First-principles data

In3Al2P2Sb3 in R3m, +3% uniaxial strain along [1-100], other dimensions held; HSEsol; energy relative to the unstrained cell: 7.689 meV/atom; uniaxial stress, positive in tension: 2.796 GPa
B19 WIr in Pmma, +0.8% biaxial strain in the (001) plane; r2SCAN meta-GGA; longest distance from W to its first shell of neighbours: 2.798 Å; strain normal to the (001) plane: -0.502 %
TiNbC2 in R3m; RPA@r²SCAN; formation energy: -0.6 eV per atom
ScTa2Ru3 in P4/mmm, on the lattice of LaTa2Ru3; HSE06 hybrid DFT; calculated band gap: 0.0 eV
VNb in Fd-3m, on the lattice of TaNb; DFT (PBEsol) (remark: doubtful); net magnetic moment: 0.1 μB per atom
SrGaScS4 in P4/nbm; DFT (PBEsol); volume: 24 Å³ per atom
Zr2TiSSe5 in Cm, at 0.5 GPa; rVV10; calculated band gap: 0.0 eV
AuF in I4/mmm; r²SCAN+rVV10; volume: 15 Å³ per atom
SiO2 in C2/m; DFT (PBEsol); static dielectric constant: 9 [expt.: SiO2 (phase not stated): static permittivity = 3.9]
pyrite-type NiS2 in Pa-3; M11-L; density of states within about 0.4 eV of the Fermi level: 0.794 states/eV per atom
Ni4Sn5Ge3 in P-43m, +2.4% uniaxial strain along [001]; DFT (PBEsol); energy relative to the unstrained cell: 4.093 meV/atom; uniaxial stress, positive in tension: 3.053 GPa
In6NP2As3 in P3m1, +2% biaxial strain in the (0001) plane; PBEsol+D3(BJ); calculated band gap: 0.0 eV
Ta2CrRu in P4/mmm; BEEF-vdW; lowest optical phonon at the zone centre (negative if imaginary): 98.93 cm⁻¹
AuCd in P4/mmm; AM05; resistivity times mean free path, ρλ (in the basal plane): 9.160 10⁻¹⁶ Ω m²; resistivity times mean free path, ρλ (along c): 9.026 10⁻¹⁶ Ω m²
Pb4O2SBr2 in C2/m; r2SCAN meta-GGA; mean electron effective mass: 0.29 electron masses
L12 Fe3Pt, +3% biaxial strain in the (111) plane; HSE06 hybrid DFT (remark: doubtful: the cells may be in different spin or electronic states, so their differences needn't come from the stated change); energy relative to the unstrained cell: -92.07 meV/atom; mean in-plane stress, positive in tension: -0.887 GPa
C2ZnN2S2 in P21/c; r2SCAN meta-GGA (remark: doubtful: it includes the strain energy of another functional's geometry); formation energy: 0.1 eV per atom
roquesite (CuInS2), -3% biaxial strain in the (001) plane; SOGGA; energy relative to the unstrained cell: 8.922 meV/atom; mean in-plane stress, positive in tension: -2.312 GPa
Li2SnGeSe3S in Cm, -0.8% biaxial strain in the (100) plane; DFT (PBEsol); calculated band gap: 1.5 eV
TaSi2C3 in P3m1, +2% uniaxial strain along [0001]; r2SCAN meta-GGA; lattice constant a: 3.153 Å; lattice constant c: 8.212 Å; density: 6.414 g/cm³; mean distance to the nearest neighbour: 1.939 Å; shortest distance from C to its first shell of neighbours: 1.910 Å; longest distance from C to its first shell of neighbours: 2.200 Å
SnGe in P63mc, +0.5% uniaxial strain along [0001]; SCAN; density of states within about 0.2 eV of the Fermi level: 0.030 states/eV per atom; energy relative to the unstrained cell: 0.240 meV/atom; uniaxial stress, positive in tension: 0.573 GPa
Zn2Sn2P3Sb in C2; SG4; mean electron effective mass: 0.05 electron masses
FeCo2PdN in P4/mmm, +3.38% shear strain between [110] and [001]; r2SCAN meta-GGA; mean distance to the nearest neighbour: 2.052 Å; shortest distance from N to its first shell of neighbours: 1.884 Å; longest distance from N to its first shell of neighbours: 1.944 Å
Sc3Zn2Ga in P-3m1, -1.6% biaxial strain in the (0001) plane; DFT (PBEsol); volume: 18 Å³ per atom